Calculated properties

According to GGA-PBE, Co2AlBi [P21] (uniaxial [010] strain of +1%, laterally clamped) has an average nearest-neighbor distance ⟨dNN⟩ of 2.487 angstrom, a min. Al–1NN distance of 2.405 angstrom and a d_max from Al to its first coordination shell of 2.805 angstrom.

According to PBE+D3(BJ), MoReSn2S8 [P3m1] (uniaxial [11-20] strain of +2.4%, laterally clamped) has an average nearest-neighbor distance ⟨dNN⟩ of 2.500 angstrom, a min. Re–1NN distance of 2.419 angstrom and a d_max from Re to its first coordination shell of 2.434 angstrom.

At the r2SCAN+D3(BJ) level, cubic RuO4 (+2.4% equibiaxial strain in (111), other strain components zero) shows an average nearest-neighbor distance ⟨dNN⟩ of 1.689 angstrom, a min. Ru–1NN distance of 1.689 angstrom and a d_max from Ru to its first coordination shell of 1.689 angstrom.

At the GGA-PBE level, InGaCdO4 [R3m] (strained +4.5% in shear between [1-100] and [11-20]) shows an average nearest-neighbor distance ⟨dNN⟩ of 2.061 angstrom, a min. O–1NN distance of 1.949 angstrom and a d_max from O to its first coordination shell of 2.299 angstrom.

At the GGA-PBE level, a sheet of Sc2SSeTe shows an average nearest-neighbor distance ⟨dNN⟩ of 2.660 angstrom, a z_max − z_min of the atomic positions of 6.371 angstrom, a cell parameter a of 3.952 angstrom and a mean bond length between the Sc site and its 3 nearest neighbours of 2.565 angstrom.

At the GGA-PBE level, GaAlO3 [R-3] (+1.6% biaxial strain in the (0001) plane, other dimensions held) shows an average nearest-neighbor distance ⟨dNN⟩ of 1.923 angstrom, a min. Ga–1NN distance of 1.954 angstrom and a d_max from Ga to its first coordination shell of 2.152 angstrom.

At the GGA-PBEsol level, Ti4AlC2Sn [P-6m2] (+4.5% shear strain between [11-20] and [0001]) shows an average nearest-neighbor distance ⟨dNN⟩ of 2.278 angstrom, a min. Sn–1NN distance of 2.869 angstrom and a d_max from Sn to its first coordination shell of 3.091 angstrom.

According to r²SCAN, HfMoN2 [P4/mmm] (in the unit cell of TiMoN2) has an average nearest-neighbor distance ⟨dNN⟩ of 2.139 angstrom and a mean bond length between the Hf site and its 6 nearest neighbours of 2.142 angstrom.

At the GGA-PBE level, HfZrO4 [P-4m2] (+1.6% uniaxial strain along [001], other dimensions held) shows an average nearest-neighbor distance ⟨dNN⟩ of 2.067 angstrom, a min. Hf–1NN distance of 2.062 angstrom and a d_max from Hf to its first coordination shell of 2.062 angstrom.

At the LDA level, ZrClF [P63/mmc] (on the lattice of TiClF) shows an average nearest-neighbor distance ⟨dNN⟩ of 2.069 angstrom and a mean bond length between the Zr site and its 2 nearest neighbours of 1.937 angstrom.

According to GGA-PBE, Al2NP [R3m] (uniaxial [0001] strain of -2.25%, laterally clamped) has an average nearest-neighbor distance ⟨dNN⟩ of 2.023 angstrom, a min. Al–1NN distance of 1.889 angstrom and a d_max from Al to its first coordination shell of 2.068 angstrom.

According to GGA-PBE, PbGe3O8 [Cmmm] (on the lattice of PbSn3O8) has an average nearest-neighbor distance ⟨dNN⟩ of 2.038 angstrom and a mean bond length between the Ge site and its 6 nearest neighbours of 2.066 angstrom.